* monoclinic Pb<sub>4</sub>MnO<sub>5</sub> (space group P2<sub>1</sub>/m): r2SCAN+U density 8.19 g/cm³
* Na2PtH4 (space group I4/mmm): DFT (r2SCAN) density 4.53 g/cm³, energy above competing phases -31 meV/atom, cohesive energy 2.90 eV/atom
* rhombohedral LiScSe<sub>2</sub> (space group R-3m): DFT-PBE density 4.20 g/cm³, energy above competing phases -52 meV/atom, cohesive energy 4.34 eV/atom
* orthorhombic KB<sub>5</sub>C (space group Pmc2<sub>1</sub>): DFT-PBE density 2.47 g/cm³, cohesive energy 5.83 eV/atom
* rhombohedral RbPrSe<sub>2</sub> (space group R-3m): DFT-PBE density 4.71 g/cm³, energy above competing phases -145 meV/atom
* rhombohedral Ag<sub>3</sub>BS<sub>3</sub> (space group R3c): DFT (r2SCAN) density 5.16 g/cm³, cohesive energy 3.62 eV/atom
* rhombohedral Bi<sub>2</sub>MnTe<sub>4</sub> (space group R-3m): DFT (r2SCAN) density 7.03 g/cm³, energy above competing phases 18 meV/atom, cohesive energy 2.75 eV/atom
* hexagonal Nb<sub>2</sub>Fe<sub>3</sub>Ga (space group P6<sub>3</sub>/mmc): DFT (r2SCAN) density 8.43 g/cm³, energy above competing phases 3 meV/atom, cohesive energy 5.14 eV/atom, states at Fermi level 0.98 per eV per atom
* cubic Lu<sub>3</sub>AuC (space group Pm-3m): DFT (r2SCAN) density 11.82 g/cm³, cohesive energy 5.39 eV/atom, states at Fermi level 0.71 per eV per atom
* orthorhombic CsLiSnSe<sub>2</sub> (space group Pnma): r2SCAN+rVV10 density 4.41 g/cm³, energy above competing phases 75 meV/atom, cohesive energy 3.30 eV/atom
* tetragonal NaAgZn<sub>2</sub>As<sub>2</sub> (space group P4/nmm), NM calculation: DFT (r2SCAN) density 5.75 g/cm³, cohesive energy 2.40 eV/atom
* SrAg6O8 (space group Pm-3): DFT (r2SCAN) density 6.90 g/cm³, energy above competing phases 75 meV/atom, cohesive energy 3.31 eV/atom, states at Fermi level 0.36 per eV per atom
* monoclinic Na<sub>2</sub>MnFeO<sub>4</sub> (space group P2/m): r2SCAN+U density 4.30 g/cm³, energy above competing phases 28 meV/atom
* orthorhombic CaCrO<sub>3</sub> (space group Pnma): DFT (r2SCAN) density 4.45 g/cm³, energy above competing phases 31 meV/atom, cohesive energy 5.50 eV/atom
* cubic RbAu (space group Fm-3m): DFT (r2SCAN) density 5.57 g/cm³, energy above competing phases 55 meV/atom, cohesive energy 2.33 eV/atom [experiment: RbAu (CsCl type, Pm-3m): density 6.78 g/cm³]
* orthorhombic CsMgScSe<sub>2</sub>S (space group Cmcm): r2SCAN+rVV10 density 3.94 g/cm³, cohesive energy 4.33 eV/atom
* NiPt5Cu4 (space group P42): DFT-PBE density 15.39 g/cm³, energy above competing phases 58 meV/atom, cohesive energy 4.74 eV/atom, states at Fermi level 1.02 per eV per atom
* B2O3 (space group Cc): DFT (r2SCAN) density 1.99 g/cm³, cohesive energy 6.70 eV/atom [experiment: B2O3 (amorphous): density 1812 kg/m³, or 1.812 g/cm³ (298 K); B2O3 (phase not stated): cohesive energy 3145.7 kJ/mol (298 K, standard enthalpy of atomisation)]
* monoclinic NaMnTe<sub>2</sub> (space group Pc): DFT (r2SCAN) density 4.48 g/cm³, energy above competing phases 160 meV/atom, cohesive energy 2.80 eV/atom, states at Fermi level 0.18 per eV per atom [experiment: NaMnTe2 (P3m1): density 4.068 g/cm³ (single crystal, X-ray density, single-crystal X-ray diffraction)]
* hexagonal NaSnF<sub>3</sub> (space group P6<sub>3</sub>mc): DFT (r2SCAN) density 3.73 g/cm³, cohesive energy 4.01 eV/atom
* LaNi8 (space group R-3m): DFT (r2SCAN) density 8.44 g/cm³, energy above competing phases 110 meV/atom, cohesive energy 4.62 eV/atom
* tetragonal LiCo<sub>7</sub>O<sub>8</sub> (space group I4/mmm): r2SCAN+U density 6.00 g/cm³, energy above competing phases 44 meV/atom
* Ag2Ba2CoO2Se2 (space group I4/mmm): DFT (r2SCAN) density 6.79 g/cm³, cohesive energy 4.29 eV/atom
* orthorhombic Ca<sub>4</sub>Be<sub>5</sub>B<sub>2</sub>N<sub>8</sub> (space group Cmm2), NM calculation: DFT-PBE density 2.71 g/cm³, cohesive energy 5.33 eV/atom